{"formula": "methylated a-SiO2 (SiOCH model) with 2.8 Si-CH3 and 1.4 OH per nm²", "case": "reaction C-H* + RuO4 → C-(RuO4·H)* at a full inhibitor layer of 1,3-dimethylimidazol-2-ylidene (bound by IMe + H* → C5H9N2*; 0.7 per nm²), A = 1.45 nm², P = 10 Pa", "xc": "transition-state theory on r2SCAN+rVV10", "remark": "not checked against measurements; an unconfirmed saddle; one patch of a glass that a learned potential made; the slab may have a lower form; with estimated vibrations", "log10 A (s⁻¹), reaction from the adsorbed state, 250 °C": 11.4, "log10 of the surface reaction rate constant relative to the adsorbed state, k in s⁻¹, T = 250 °C": 0.9}
{"formula": "clean tungsten (110) surface", "case": "reaction Hf(NMe2)4 → Hf(NMe2)3* + NMe2* (Hf(NMe2)4 = tetrakis(dimethylamido)hafnium) at a full inhibitor layer of 3-hexyne (bound by hexyne → C6H9* + ½ H2; 3.4 per nm²), less one molecule per cell,, A = 1.48 nm², P = 10 Pa", "xc": "transition-state theory on r2SCAN+rVV10", "remark": "not checked against measurements; with estimated vibrations", "log10 A (s⁻¹), reaction from the adsorbed state, 250 °C": 8.2, "log10 of the surface reaction rate constant relative to the adsorbed state, k in s⁻¹, T = 250 °C": -3.9}
{"formula": "clean copper (111) surface", "case": "reaction Hf(OtBu)4 → Hf(OtBu)3* + OtBu* (Hf(OtBu)4 = tetrakis(tert-butoxo)hafnium) at a full inhibitor layer of aniline (bound by aniline → C6H6N* + ½ H2; 5.4 per nm²), less one molecule per cell,, A = 1.48 nm², P = 10 Pa", "xc": "transition-state theory on r2SCAN+rVV10", "remark": "not checked against measurements; a surface atom is drawn up, over an unknown barrier; from a constrained structure, not a true saddle; the inhibitors move aside, over an unknown barrier; with estimated vibrations", "log10 A (s⁻¹), reaction from the adsorbed state, 250 °C": 12.7, "log10 of the surface reaction rate constant relative to the adsorbed state, k in s⁻¹, T = 250 °C": -28.0}
{"formula": "amorphous Al2O3 surface with an OH density of 7.2 nm⁻²", "case": "reaction [C4H10N]* + MoO2Cl2 → Cl* + [C4H10N]MoO2Cl at a full inhibitor layer of butylamine (bound by BuNH2 + OH* → C4H10N* + H2O; 3.6 per nm²), A = 1.11 nm², P = 10 Pa", "xc": "transition-state theory on r2SCAN+rVV10", "remark": "not checked against measurements; from a constrained structure, not a true saddle; one patch of a glass that a learned potential made; the slab has a lower form; with estimated vibrations", "log10 A (s⁻¹), reaction from the adsorbed state, 400 °C": 13.2, "log10 of the surface reaction rate constant relative to the adsorbed state, k in s⁻¹, T = 400 °C": 1.6}
{"formula": "bare Ru(0001)", "case": "reaction [C4H9S]* + MoCl5 → Cl* + [C4H9S]MoCl4 at a full inhibitor layer of butanethiol (bound by BuSH → C4H9S* + ½ H2; 5.7 per nm²), 1.57 nm² cell, gas at 10 Pa", "xc": "transition-state theory on r2SCAN+rVV10", "remark": "not checked against measurements; each molecule is taken to wait as the bound ion; from a constrained structure, not a true saddle; the adsorbed precursor is ionized, so this holds only at about one per cell; the top may be a constrained point on the way into the layer; with estimated vibrations", "log10 A (s⁻¹), reaction from the adsorbed state, 400 °C": 12.2, "log10 of the surface reaction rate constant relative to the adsorbed state, k in s⁻¹, T = 400 °C": -4.0}
{"formula": "clean molybdenum (110) surface", "case": "reaction MoO2Cl2 → MoO2Cl* + Cl* at a full inhibitor layer of 1-hexyne (bound by BuCCH → C6H9* + ½ H2; 5.9 per nm²), less one molecule per cell,, A = 1.54 nm², P = 10 Pa", "xc": "transition-state theory on r2SCAN+rVV10", "remark": "not checked against measurements; from a constrained structure, not a true saddle; the rate leaves out the wait in a deeper state, so may be far too fast; the top may be a constrained point on the way into the layer; with estimated vibrations", "log10 A (s⁻¹), reaction from the adsorbed state, 400 °C": 12.2, "log10 of the surface reaction rate constant relative to the adsorbed state, k in s⁻¹, T = 400 °C": 7.7}
{"formula": "a-Si3N4 surface bearing 4.3 NH2 groups and 4.3 NH groups per nm²", "case": "reaction Hf(NEtMe)4 → HfC12H32N4* (in which the surface's N-Si bond parts; Hf(NEtMe)4 = tetrakis(ethylmethylamido)hafnium), A = 2.33 nm², P = 10 Pa", "xc": "transition-state theory on r2SCAN+rVV10", "remark": "this method missed its lab check on sticking probabilities; its edge-sharing tetrahedra may be unusually reactive; one patch of a glass that a learned potential made; other bonds change too; the slab has a lower form; with estimated vibrations", "log10 A (s⁻¹), reaction from the adsorbed state, 250 °C": 12.5, "log10 of the surface reaction rate constant relative to the adsorbed state, k in s⁻¹, T = 250 °C": -0.9}
{"formula": "bare TiN(100) slab", "case": "reaction RuCp2 → C10H9Ru* + H* (by C-H scission, with the H going to the surface's N; RuCp2 = bis(cyclopentadienyl)ruthenium) at a full inhibitor layer of butylphosphonic acid (bound by BuPO3H2 → PC4H10O3* + ½ H2; 5.6 per nm²), A = 1.78 nm², P = 10 Pa", "xc": "transition-state theory on r2SCAN+rVV10", "remark": "not checked against measurements; a surface atom is drawn up, over an unknown barrier; from a constrained structure, not a true saddle; its electronic state is in doubt; with estimated vibrations", "log10 A (s⁻¹), reaction from the adsorbed state, 250 °C": 12.8, "log10 of the surface reaction rate constant relative to the adsorbed state, k in s⁻¹, T = 250 °C": -127.5}
{"formula": "hydroxylated monoclinic ZrO2(-111) facet bearing 4.5 bridging OH groups per square nanometer", "case": "reaction butanal → C4H7O* + H* (as an enolate), A = 1.33 nm², P = 10 Pa", "xc": "transition-state theory on r2SCAN+rVV10", "remark": "this method missed its lab check on sticking probabilities; includes a rearrangement of the surface; with estimated vibrations", "log10 A (s⁻¹), reaction from the adsorbed state, 250 °C": 11.8, "log10 of the surface reaction rate constant relative to the adsorbed state, k in s⁻¹, T = 250 °C": 7.1}
{"formula": "Si(100)-(2×1), with one H on each dimer atom", "case": "reaction Si-H* + SiH3Cl → Si-SiH2Cl* + H2, 1.18 nm² cell, gas at 10 Pa", "xc": "transition-state theory on r2SCAN+rVV10", "remark": "this method missed its lab check on sticking probabilities; with estimated vibrations", "log10 A (s⁻¹), reaction from the adsorbed state, 250 °C": 12.8, "log10 of the surface reaction rate constant relative to the adsorbed state, k in s⁻¹, T = 250 °C": -5.9}
{"formula": "bare Co(0001)", "case": "reaction [C5H14NSi]* + CoCp2 → C5H5* + [C5H14NSi]Co(C5H5)* (CoCp2 = bis(cyclopentadienyl)cobalt) at a full inhibitor layer of (dimethylamino)trimethylsilane (bound by SiMe3(NMe2) → SiC5H14N* + ½ H2; 2.0 per nm²), 1.47 nm² cell, gas at 10 Pa", "xc": "transition-state theory on r2SCAN+rVV10", "remark": "not checked against measurements; from a constrained structure, not a true saddle; with estimated vibrations", "log10 A (s⁻¹), reaction from the adsorbed state, 250 °C": 11.2, "log10 of the surface reaction rate constant relative to the adsorbed state, k in s⁻¹, T = 250 °C": -12.5}
{"formula": "clean C54-TiSi2(001)", "case": "reaction [C4H9S]* + Ru(tmm)(CO)3 → [C4H9S]Ru(tmm)(CO)2* + CO (Ru(tmm)(CO)3 = tricarbonyl(trimethylenemethane)ruthenium) at a full inhibitor layer of butanethiol (bound by BuSH → C4H9S* + H*; 5.1 per nm²), A = 1.57 nm², P = 10 Pa", "xc": "transition-state theory on r2SCAN+rVV10", "remark": "not checked against measurements; a structure isn't fully relaxed; from a constrained structure, not a true saddle; the slab has a lower form; with estimated vibrations", "log10 A (s⁻¹), reaction from the adsorbed state, 250 °C": 11.4, "log10 of the surface reaction rate constant relative to the adsorbed state, k in s⁻¹, T = 250 °C": -33.4}
{"formula": "amorphous TiO2 with 4.1 OH per nm²", "case": "reaction O-H* + MoO2Cl2 → O-MoO2Cl* + HCl at a full inhibitor layer of butanethiol (bound by BuSH + OH* → C4H9S* + H2O; 2.7 per nm²), less one molecule per cell,, 1.46 nm² cell, gas at 10 Pa", "xc": "transition-state theory on r2SCAN+rVV10", "remark": "not checked against measurements; one patch of a glass that a learned potential made; with estimated vibrations", "log10 A (s⁻¹), reaction from the adsorbed state, 400 °C": 13.2, "log10 of the surface reaction rate constant relative to the adsorbed state, k in s⁻¹, T = 400 °C": 4.5}
{"formula": "model native oxide of Cu: Cu2O(100), bridging OH coverage 5.6 per nm²", "case": "reaction Ru(tmm)(CO)3 → Ru(tmm)(CO)2* + CO (Ru(tmm)(CO)3 = tricarbonyl(trimethylenemethane)ruthenium) at a full inhibitor layer of acetylacetone (enol) (bound by Hacac + OH* → C5H7O2* + H2O; 2.8 per nm²), A = 1.43 nm², P = 10 Pa", "xc": "transition-state theory on r2SCAN+rVV10", "remark": "not checked against measurements; a higher saddle may lie on the way; from a constrained structure, not a true saddle; the constraint may raise the top; with estimated vibrations", "log10 A (s⁻¹), reaction from the adsorbed state, 250 °C": 12.4, "log10 of the surface reaction rate constant relative to the adsorbed state, k in s⁻¹, T = 250 °C": -15.5}
{"formula": "amorphous HfO2 surface with an OH density of 6.7 nm⁻²", "case": "reaction O-H* + Hf(MeCp)2Me2 → O-Hf(MeCp)Me2* + MeCpH (Hf(MeCp)2Me2 = dimethylbis(methylcyclopentadienyl)hafnium) at a full inhibitor layer of bis(dimethylamino)dimethylsilane (bound by SiMe2(NMe2)2 + H* → SiC4H12N* + C2H7N; 1.7 per nm²), less one molecule per cell,, A = 1.19 nm², P = 10 Pa", "xc": "transition-state theory on r2SCAN+rVV10", "remark": "not checked against measurements; an unconfirmed saddle; one patch of a glass that a learned potential made; with estimated vibrations", "log10 A (s⁻¹), reaction from the adsorbed state, 250 °C": 11.9, "log10 of the surface reaction rate constant relative to the adsorbed state, k in s⁻¹, T = 250 °C": -11.1}